Calculated properties

## gas-phase dissociative ionization e⁻ + HfH(NMe2)3 → HfH(NMe2)2 + NMe2⁺ + 2 e⁻
B2GP-PLYP-D3(BJ)//ωB97X-D3(BJ) results
remark: not checked against measurements; a ground state's spin is unsure; the ion is taken intact, though it has a lower isomer
thermochemical threshold energy at 0 K: 13.20 eV

## isolated neutral Be–Tc diatomic system, lowest electronic state found, relative to the separate atoms
scalar-relativistic MP2 results
remark: not checked against measurements
interaction energy (0.35 Å apart): 1028.5 eV
interaction energy (0.4 Å apart): 723.2 eV
interaction energy (0.45 Å apart): 520.7 eV
interaction energy (0.5 Å apart): 383.8 eV
interaction energy (0.6 Å apart): 221.3 eV
interaction energy (0.7 Å apart): 133.3 eV

## gaseous AsCl2(NCO), name: dichloro(isocyanato)arsine
binary-encounter-Bethe (BEB) theory on Hartree-Fock orbitals with an ωB97M-V threshold results
remark: not checked against measurements
electron-impact ionization rate coefficient (Maxwellian electrons, kT = 2 eV): 1.6e-16 m³/s
electron-impact ionization rate coefficient (Maxwellian electrons, kT = 3 eV): 1.7e-15 m³/s
electron-impact ionization rate coefficient (Maxwellian electrons, kT = 5 eV): 1.3e-14 m³/s
electron-impact ionization rate coefficient (Maxwellian electrons, kT = 10 eV): 7.9e-14 m³/s

## fluorosilicate glass (SiOF) with 7% F (modelled as Si36F8O68), reaction Si-F + NH3 → Si-NH2 + HF of one molecule with one Si-F bond, at one 1.58 Å bond picked as typical, with the attacked Si bonded to F at 1.58, O at 1.61, O at 1.61 and O at 1.61 Å, and the leaving F to 1 Si, with the molecule beside it, before it reacts
r2SCAN+rVV10 results
remark: the glass is a bond-switching model
distance from the attacked Si to the leaving F: 1.62 Å
distance from the attacked Si to the molecule's N: 2.06 Å
distance from the molecule's N to the transferred H: 1.02 Å
distance from the leaving F to the transferred H: 2.55 Å